DFT results

In₄Sb₃Bi [#215], +3% equibiaxial strain in (001) / r²SCAN (remark: without LO-TO splitting) / top zone-centre optical mode 162 cm-1
HgZn3Se2Te2 [P3m1], -1.5% uniaxial strain along [11-20] / Stillinger-Weber (force field) (remark: without LO-TO splitting) / top zone-centre optical mode 319 cm-1
HgLiSBr [#156] / LDA (remark: without LO-TO splitting) / top zone-centre optical mode 364 cm-1
ordered Sc₂Hf₀.₅Ti₀.₅Co₃ [#139] / SevenNet-0 (machine-learned potential) (remark: without LO-TO splitting) / top zone-centre optical mode 211 cm-1